First-principles data

- gaseous Si(OMe)3(O2CH)⁺, doublet, cation of: (formato)trimethoxysilane: ωB97X-D3(BJ) highest sum of Hirshfeld atomic spin populations over one methoxido ligand 0.44, Hirshfeld spin population on the formato ligand 0.53
- gaseous Hf(OMe)4(OH2)⁺, doublet, cation of: aquatetramethoxohafnium: ωB97X-D3(BJ) highest sum of Hirshfeld atomic spin populations over one methoxido ligand 0.94, Hirshfeld spin population on the aqua ligand 0.0
- gaseous Zr(OMe)4(OH2)⁺, doublet, cation of: aquatetramethoxozirconium: ωB97X-D3(BJ) highest sum of Hirshfeld atomic spin populations over one methoxido ligand 0.95, Hirshfeld spin population on the aqua ligand 0.0
- gaseous Si(OMe)3(OEt)⁺, doublet, cation of: ethoxytrimethoxysilane: ωB97X-D3(BJ) highest sum of Hirshfeld atomic spin populations over one methoxido ligand 0.02, Hirshfeld (stockholder) spin population on the OCH₂CH₃ ligand 0.91
- gaseous Si(OMe)3(OAc)⁺, doublet, cation of: (acetato)trimethoxysilane: ωB97X-D3(BJ) highest sum of Hirshfeld atomic spin populations over one methoxido ligand 0.37, Hirshfeld spin population on the acetato ligand 0.61